We ran r2SCAN meta-GGA on the H–H complex (Hᵢ–Hᵢ) in HfO₂ [Pca2₁] (charge -2, C1 symmetry, local vibrational mode: the 5th highest of 6, shared by the defect's H and H) and found that its harm. freq. is 1074 cm⁻¹.